magnesium lanthanum copper phosphide (MgLaCuP$_{2}$) (No. 156); OFR2; directionally averaged hole effective mass (harmonic mean) 0.416 m_e
Cs$_{2}$SCl$_{4}$IBr (No. 107); PBEsol; frequency of the lowest Γ-point optical mode (negative values denote imaginary frequencies) 37.77 cm-1